optB88-vdW predicts that Ag3Sb (Pmm2) (uniaxial [001] strain of +2%) has a DOS near E_F (about ±0.2 eV) of 0.318 states/eV per atom, a Fermi velocity averaged over the Fermi surface of 8.710 10⁵ m/s and a uniaxial stress σ (positive in tension) of 0.610 GPa.